Calculated properties

With PBEsol, we obtain for NiB2SiO6 [R-3, no. 148] a net spin moment of 0.2 μB per atom. With rVV10, we obtain for VTeS [P2/m] (spins alternating (010) planes) a net spin moment of 0.2 μB per atom. Calculations on MnCoNi2 [Pmmm, no. 47] ((001) in-plane biaxial strain of -0.75%) with LDA yield a net spin moment of 0.0 μB per atom. Calculations on Li7Mn5O12 [P2/m] (-1% biaxial strain in the (100) plane) with r2SCAN (remark: doubtful: the run may have ended in a false, metastable or unconverged electronic or spin state) yield a net spin moment of 0.7 μB per atom. With SOGGA, we obtain for Hf3Cr2In3 [Immm] (remark: not the ground state) a net spin moment of 0.6 μB per atom. Calculations on CdCl2-type CoCl2 [R-3m] with LDA yield a net spin moment of 1.0 μB per atom. With LDA, we obtain for V3Se2Te4 [P-6m2, no. 187] a net spin moment of 0.3 μB per atom. Calculations on ζ-Mn2N [Pbcn] with LDA yield a net spin moment of 1.5 μB per atom. Calculations on Fe4Ni2ZnGa [P-4m2, no. 115] with MS-B86bl yield a net spin moment of 1.2 μB per atom. Calculations on CsCl-type CoSi [Pm-3m, no. 221] (+1% axial strain along [111] at fixed cross-section) with PBEsol yield a net spin moment of 0.2 μB per atom. Calculations on Mn3NiSi4 [R3] with rMS-RPBEl yield a net spin moment of 0.2 μB per atom. Calculations on FePdNi [I4mm] with mBEEF yield a net spin moment of 1.4 μB per atom. Calculations on Sc4ZrTaCo6 [I4/mmm] with AM05 yield a net spin moment of 0.2 μB per atom. Calculations on Ru2Cu7Al3 [I-4m2, no. 119] ((001) in-plane biaxial strain of +3%) with BEEF-vdW yield a net spin moment of 0.0 μB per atom. With r2SCAN, we obtain for HfMnCoRh [F-43m] a net spin moment of 1.3 μB per atom. With PBEsol, we obtain for FePt3Zn2 [P4/mmm] a net spin moment of 0.6 μB per atom. With PBEsol, we obtain for Pt3Co4Ni [Pm] a net spin moment of 1.1 μB per atom. Calculations on CdMoF6 [R-3] with WC yield a net spin moment of 0.2 μB per atom. With HSE06, we obtain for Fe2ZnAl [I4/mmm, no. 139] (ferromagnetic configuration) a net spin moment of 1.3 μB per atom. With TM, we obtain for VCuO2 [P63/mmc, no. 194] (in the ScCuO2 lattice) a net spin moment of 0.5 μB per atom. With LDA, we obtain for Co4N [Pm-3m] (at 16 GPa) a net spin moment of 1.2 μB per atom. With rev-vdW-DF2, we obtain for Mo2V2STe7 [P3m1] (+0.5% uniaxial strain along [0001]) a net spin moment of 0.1 μB per atom. With B3PW91, we obtain for SrCu3Ge4O12 [Im-3] (on the lattice of SrCu3Sn4O12) a net spin moment of 0.1 μB per atom. With PBEsol, we obtain for NbCo3NiAg [R3m, no. 160] (at 4 gigapascals) a net spin moment of 0.4 μB per atom. With PBEsol, we obtain for MnIr3 [I4/mmm, no. 139] (spiral magnetic structure, 120° turn angle) a net spin moment of 0.0 μB per atom. With HSE06, we obtain for WCr2PtC [P4/mmm, no. 123] ((001) in-plane biaxial strain of +0.5%) a net spin moment of 0.0 μB per atom. Calculations on CrCoFe6 [I4/mmm, no. 139] with PBEsol (remark: doubtful) yield a net spin moment of 1.6 μB per atom. Calculations on CsCrTe2 [R3m, no. 160] (at 0.5 gigapascals) with MGGAC yield a net spin moment of 0.8 μB per atom. With LDA+U, we obtain for CsInVCl6 [P312, no. 149] (UUDD spin arrangement) a net spin moment of 0.0 μB per atom. Calculations on CaCo2As2 [I4/mmm, no. 139] with AM05 yield a net spin moment of 0.3 μB per atom. Calculations on MgRuO4 [I41/a, no. 88] with MS1 yield a net spin moment of 0.3 μB per atom. Calculations on Ir2Co3Rh [Pmm2, no. 25] with WC yield a net spin moment of 0.8 μB per atom.